First-principles data

Compound	System	Functional	Remark	O 1s XPS binding energy shift vs. the mean over O atoms in the defect-free film [eV]
amorphous InGaZnO4 of low density (5.53 g/cm³)	O atom (of a hydroxyl; neighbours In at 2.08 Å (which has 4 O), In at 2.15 Å (5 O); H at 0.981 Å; 0.98 Å from the defect) at an O vacancy holding two H (charge +2; as one H on metal and a hydroxyl; the missing O was bonded to 4 In; nearest metals In at 2.3 Å, In at 2.3 Å, In at 2.3 Å, In at 2.6 Å and Ga at 3.6 Å)	LAK ΔSCF on r²SCAN geometries	a learned potential made the glass; without the cell's charged background, about 0.2 eV higher per unit of positive charge	1.21